Simulation summary

| Crystal | Symmetry | Case | Functional | Remark | Result |
|---|---|---|---|---|---|
| CoSi2 | No. 225 | Cr atom occupying a Co lattice site | r²SCAN | not checked against measurements | dissolution energy of Cr with elemental bulk Cr and Co as reference states 2.44 eV |
| C2SiTi3 | No. 194 | In atom occupying a Ti lattice site, energetically preferred site among the inequivalent ones | PBEsol on r²SCAN geometries | not checked against measurements | dissolution energy of In with elemental bulk In and Ti as reference states 4.54 eV |
| MoC | P-6m2 | Ni on Mo's site | optB86b-vdW on r²SCAN geometries | not checked against measurements | dissolution energy of Ni with elemental bulk Ni and Mo as reference states 3.02 eV |
| Pd2Si | No. 189 | Ti in an interstitial position | RPBE on r²SCAN geometries | not checked against measurements | E_sol(Ti) vs. bulk Ti 0.05 eV |
| MoN | No. 62 | Sn atom occupying a N lattice site, chemical potentials bounded by the elemental phases or spontaneous vacancy formation, competing compounds not considered | PBEsol on r²SCAN geometries | not checked against measurements; the perfect host can distort, which makes this less sure | solution energy of Sn under Mo-rich conditions, relative to bulk Sn 8.01 eV; solution energy of Sn under N-rich conditions, relative to bulk Sn 9.08 eV |
| RuSi | No. 221 | Li atom occupying a Ru lattice site | RPBE on r²SCAN geometries | not checked against measurements | dissolution energy of Li with elemental bulk Li and Ru as reference states 1.63 eV |
| WN | Pm-3m | O trapped at a vacancy of N, O next to 4 W, including the vacancy's formation, O taken from H2O with release of H2, removed N referred to the pure element | r²SCAN | not checked against measurements | dissolution energy neglecting zero-point vibrations 0.30 eV; ZPE-corrected solution energy 0.08 eV |
| Al3Ru2 | No. 139 | Bi atom occupying a Ru lattice site | r²SCAN | not checked against measurements | dissolution energy of Bi with elemental bulk Bi and Ru as reference states 4.53 eV |